First-principles data

| compound | space group | functional | remark | alloy formation enthalpy from the Fm-3m parent compounds PbSe and SnSe [meV per atom] |
|---|---|---|---|---|
| Sn<sub>3</sub>PbSe<sub>4</sub> | Pm-3m | B3LYP | doubtful: it includes the strain energy of another functional's geometry | 16.20 |